First-principles data

Crystal, System, Functional, Average Fe–C bond length [angstrom], Minimum intermolecular O–H distance [angstrom], Minimum intermolecular C–H distance [angstrom], Shortest intermolecular C···C distance [angstrom], Minimum intermolecular Fe–C distance [angstrom]
solid Fe(C4H6)(CO)3 (C4H6 has SMILES C=CC=C), "molecular crystal, space group P212121", rev-vdW-DF2, 1.951, 2.40, 2.87, 3.51, 4.25